Calculated properties

GaKO₂ (P6₃/mmc) (in the unit cell of KScO₂) was studied in GGA-PBEsol (remark: without LO-TO splitting), where its top optical phonon equals 512 cm-1. SnHgSTe (C2/m) was studied in SG4, where its energy of formation equals -0.19 eV/atom. Within HISS, SrPbBa₂O₄ (Cmmm) (remark: doubtful) is found to have a hole mass (harmonic mean over directions) of 0.808 m_e. Within GGA-PBEsol, VNbTiN₃ (Cm) is found to have a phonon-limited resistivity at 300 K of 32.6 μΩ cm. Li₅PTe (P4/mmm) was studied in r²SCAN (remark: doubtful: two programs disagree under PBEsol), where its static permittivity equals 35.1. Within r²SCAN+SOC, Rh₃Nb (Pm3̄m) (under biaxial strain of -3% in the (111) plane, other dimensions fixed) is found to have a density of states within about 0.2 eV of the Fermi level of 0.482 states/eV per atom, a mean Fermi velocity of 5.870 10⁵ m/s, an energy relative to the unstrained cell of 60.84 meV/atom and a mean in-plane stress, positive in tension of -24.41 GPa. Within HSE, Sr2CaTe3 (P-3m1) is found to have a calculated smallest direct gap of 3.346 eV. Within GGA-PBEsol, Pb₃S₂BrCl (Cm) is found to have a lowest optical phonon at the zone centre (negative if imaginary) of 43.03 cm⁻¹.